Simulation summary

formula	symmetry	system	functional	relative volume variation [%]
Cu2HgSnS4	I-42m	at 2 GPa	r2SCAN meta-GGA	-2.609
PbSn2ZnTe4	P4mm	at 4 GPa	r2SCAN meta-GGA	-8.301
Fe₃Co₂Al₃	R3m	at 12 GPa	DFT (PBEsol)	-5.132
W₂B	I4/mcm	at 9 GPa	r2SCAN meta-GGA	-2.440